the gas-phase dissociative electron attachment e⁻ + P(SiMe3)Cl2 → PCl2 + SiMe3⁻ was studied in r2SCAN-D4//ωB97X-D3(BJ) (remark: not checked against measurements), where its 0 K thermochemical threshold energy equals 1.98 eV.

Within HSE06-D3(BJ)//r2SCAN+rVV10, the reaction Cl* + H* → HCl(g) (recombinative desorption) at facing atoms of two dimer rows (Ge-Cl and Ge-H) on otherwise clean Ge(001)-2×1 (2.56 nm² cell) (remark: not checked against measurements) is found to have a reaction energy to the separated products of 1.55 eV, a ΔE_rxn (adsorbed products, before desorption) of 1.14 eV and an energy required to desorb the gaseous product of 0.41 eV.

Within r2SCAN on HSE06 geometries, Au_{i} in 4H-silicon carbide (4H polytype, charge +2, spin 1/2, about Cs symmetry, nucleus: C with 4 Si at 1.86 to 1.89 Å, 2.85 Å from the atom with the most spin, mean of 2 alike) (remark: in a test radical the isotropic part was over 25% off the all-electron value) is found to have a carbon-13 contact hyperfine coupling of 13.4 MHz and a dipolar ¹³C hyperfine coupling constant T (A∥ = a_iso + 2T) of 5.22 MHz.

Within optB88-vdW//rev-vdW-DF2, the reaction MoCp(CO)2(NO)(g) + 29/10 CH3OH(g) → Mo(s) + 4/5 CpH(g) + 59/10 HCHO(g) + 1/2 N2(g) (remark: this method missed its lab check, putting depositions too far uphill) is found to have a ZPE-uncorrected reaction energy (electronic energies only) of 4.15 eV, a Gibbs free energy change at 200 °C for gaseous reactants and products each at 1 bar of 1.31 eV, a Gibbs free energy change at 300 °C for gaseous reactants and products each at 1 bar of 0.83 eV and a Gibbs free energy change at 400 °C for gaseous reactants and products each at 1 bar of 0.35 eV.

Within PBEsol at r2SCAN's lattice, the (Be_{Ga}–H_{i}) defect complex in CuAu-type InGaAs2 (In and Ga in alternate (001) planes (the real alloy is mostly random), charge 0, Cs symmetry, local vibrational mode: the 2nd highest of 6) (remark: the cell may be too small) is found to have a harmonic frequency calculated in the 64-atom host supercell with one k-point of 532 cm^-1.

Within r²SCAN, an In atom (bonded to 5 O and 1 H; to 6 O without the defect; 2.09 Å from the defect) at interstitial H (charge -1; as H on metal; nearest metals In at 1.7 Å, In at 2.1 Å, In at 2.9 Å, Ga at 3.0 Å and In at 3.6 Å) in a-InGaO (In:Ga = 3:1) (remark: such values missed their lab check, which had only other elements; a learned potential made the glass; usually not the lowest form at this charge; includes a lasting rearrangement of the glass) is found to have a ¹¹⁵In quadrupolar coupling constant C_Q of 192 MHz and an asymmetry parameter of the nuclear quadrupole interaction of 0.89.

the reactant complex of the gas-phase protolysis Ta(N(CH3)2)5 + N2H4 → Ta(N(CH3)2)4(NH2NH) + HN(CH3)2 (singlet) was studied in r2SCAN-D4//ωB97X-D3(BJ) (remark: not checked against measurements), where its ΔH_298 with respect to the isolated reactants equals -52.3 kJ mol⁻¹.

Within PBEsol (partly with r2SCAN force constants) + T-matrix and Boltzmann transport, Na_{i} in zinc-blende indium phosphide (+1 charge state, excluding phonon scattering by free carriers) (remark: the same calculation in r2SCAN missed its lab check on dopants that give free carriers; the defect's scattering is probably a little low) is found to have a lattice thermal conductivity at room temperature for a defect concentration of 1 × 10¹⁷ cm⁻³ of 51.1 W m-1 K-1, a κph (T = 300 K, n_def = 1 × 10¹⁸ cm⁻³) of 50.5 W m-1 K-1, a kL (300 K, defect conc. 1e19 cm⁻³) of 45.6 W m-1 K-1, a 300 K lattice thermal conductivity at a defect density of 1E20 cm-3 of 28.6 W m-1 K-1 and a kL (300 K, defect conc. 1e21 cm⁻³) of 13.8 W m-1 K-1.

Within HSE06 on r2SCAN geometries, a Ga atom (bonded to 4 O; 3.17 Å from the defect) at an O vacancy (charge 0; the missing O was bonded to 3 Ga; nearest metals Ga at 1.5 Å, Ga at 1.6 Å, Ga at 2.1 Å, Ga at 3.2 Å and Ga at 3.4 Å) in Ga2O3 with an amorphous structure (remark: such values missed their lab check; a learned potential made the glass) is found to have a ⁷¹Ga quadrupolar coupling constant C_Q of 27.3 MHz.

An ordered monolayer of the carboxylic acid C9H18O2 (R-COOH → RCOO* + ½ H2, R = octyl) on Pt(111) (clean surface) was studied in optB88-vdW on rev-vdW-DF2 geometries (remark: this kind of calculation missed its lab check), where its most favourable monolayer density in terms of energy per molecule (of 3.75, 4.28 and 5) equals 5.00 molecules/nm².

Within DD-r2SCAN, the (F_{O}–P_{Si}) defect complex in disilicon dinitride oxide (Si2N2O) (Cmc21) (lowest formation energy configuration for each q) (remark: the supercell may bias an open shell's anisotropy; not checked against measurements) is found to have a linear strain dependence of the formation energy under in-plane biaxial tension on (001), defect charge +1, Fermi level pinned at the valence band edge of -78 meV/% and a linear coefficient of E_f(ε) for uniaxial stress in the [100] direction, ε > 0 in tension, charge state +1, εF at the VBM of -7 meV/%.

Within rev-vdW-DF2, adsorbed Hf(HI)NI3 on Hf/N-terminated HfN(100) is found to have a d(Hf_ads–N_surf), shortest of 2.22 Å, a shortest bond from adsorbate Hf to surface Hf of 3.03 Å, a d(I_ads–Hf_surf), shortest of 2.95 Å, a d(N_ads–Hf_surf), shortest of 1.98 Å, a longest intra-adsorbate Hf-I bond length of 3.16 Å and an adsorbate I–H bond length of 1.65 Å.

the reaction N2* → 2 N* on Al/Cu-terminated η2-CuAl(001) (axes b < c < a) was studied in optB88-vdW//rev-vdW-DF2 (remark: the same calculation in rev-vdW-DF2 missed its lab check), where its activation energy (Ea) relative to the adsorbed reactant state equals 1.45 eV and its TS energy vs. gas-phase reactant equals 1.21 eV.

Within GGA-PBEsol, a random distribution of interstitial fluorine in copper dialuminide (CuAl2) (I4/mcm) (6.2 defects per 100 lattice sites) is found to have a DOS at EF of 0.32 states/(eV atom).

An In atom (bonded to 6 O at 2.11 to 2.30 Å) in In-Ga-Zn oxide (amorphous, 1:1:2 metal atomic ratio) (undefected host, quenched structure no. 7) was studied in r2SCAN with semicore states (remark: such values missed their lab check, which had only other elements; a learned potential made the glass; the sign means little, as η is near 1), where its ¹¹⁵In quadrupolar coupling constant C_Q equals -110 MHz.

An In atom (bonded to 5 O; to 6 O without the defect; 2.35 Å from the defect) at an O vacancy holding one H (charge -1; as H on metal; the missing O was bonded to 2 In and 1 Ga; nearest metals Ga at 2.0 Å, In at 2.4 Å, In at 2.4 Å, Zn at 3.1 Å and Ga at 3.1 Å) in In-Ga-Zn oxide (amorphous, 2:1:3 metal atomic ratio) was studied in LAK on r2SCAN geometries (remark: such values missed their lab check, which had only other elements; a learned potential made the glass; it may ionize in a larger cell; metals trap two of the electrons, and in HSE06 such forms are almost never as stable as charge +1; includes a lasting rearrangement of the glass), where its ¹¹⁵In quadrupolar coupling constant C_Q equals -222 MHz.

A C atom (in a molecule with no bond to the surface; bonded to N and 2 C; C-N 1.37 Å, C-C 1.40 to 1.41 Å) of intact adsorbed benzotriazole on Si(100)-(2×1), with one OH and one H on each dimer, and every OH on the same side of the row (coverage 0.85 per nm²) was studied in r2SCAN ΔSCF on r2SCAN+rVV10 geometries (remark: its lab check passed, but had no case like this; the surface is metastable, as it has a lower form), where its BE(C 1s) relative to E_vac of the surface prior to adsorption (single-line experimental calibration) equals 290.74 eV.

interstitial O in amorphous InGaZnO4 (cooled at 270 K/ps) (at a site where it rests at charge 0 as a peroxide ion, with O bonded to Zn at 1.94 Å, Zn at 1.98 Å, and O bonded to Zn at 1.93 Å, In at 2.15 Å) was studied in DD-PBE0 (remark: a learned potential made the glass; not checked against measurements, and a related check on crystals missed; one site in one model; includes a lasting rearrangement of the glass), where its transition level ε(0/2-) measured down from the CBM equals 1.25 eV.

gaseous GeHMe2Cl (name: chlorodimethylgermane) was studied in binary-encounter-Bethe (BEB) theory on G0W0 levels//ωB97X-D3(BJ) (remark: this method missed its lab check), where its maximum total EI cross section equals 13.7 Å².

Within TASK, an O vacancy in the interfacial region between an amorphous Al2O3 film and the ZnO(11-20) substrate (site in the amorphous Al2O3 film, 5.3 Å off interface 1, CN = 3 (Al)) (remark: one site in one model; a metastable level in HSE06; not converged with the cell's size; the same calculation in HSE06 missed its lab check) is found to have an E(+1/0) − EV, with EV of ZnO of 1.95 eV.

The (Ge_{Al}–N_{i}) defect complex in wurtzite aluminum nitride (P63mc) (charge +1, spin 1/2, about Cs symmetry, nucleus: Al with 4 N at 1.84 to 1.88 Å, 2.54 Å from the atom with the most spin, mean of 2 alike) was studied in PBEsol on HSE06 geometries, where its aluminum-27 nuclear quadrupole coupling eQV_zz/h equals 10.0 MHz and its spin-up minus spin-down electron count in the atom's Voronoi cell equals 0.027 electrons.

Within rev-vdW-DF2, the reaction CH3OH* → CH3* + OH* on Ir(211) precovered with 1.6 hfac per nm² (1.82 nm² cell, hfac: hexafluoroacetylacetonate) (remark: not checked against measurements) is found to have a ΔE_rxn (species adsorbed separately) of -0.58 eV.

V_As near the interface of coherently strained In0.5Al0.5As on In0.5Ga0.5As(001) (d_int = 3.7 Å in In0.5Ga0.5As (interface #1), 1NN shell: 2 Ga, 2 In) was studied in HSE06 (remark: one site in one model; shallow levels aren't counted), where its charge state stable throughout the band gap of In0.5Ga0.5As equals 1 e.

A free-standing 0.33 nm thick (101) film of Pt2Si (I4/mmm) (3 atomic layers, both faces Pt-terminated and cut 0.82 Å above the next Si layer, 300 K, current along [010]) was studied in PBEsol on rescaled r2SCAN geometries (remark: not checked against measurements), where its ballistic conductance divided by width (Gb/W) equals 3.74 G₀/nm, its Sharvin conductance per unit area equals 0.883 ×10¹⁵ S/m², its ballistic conductance per area normalized to the bulk value equals 1.77 and its electrical conductivity normalized to the bulk value for the same constant relaxation time equals 1.33.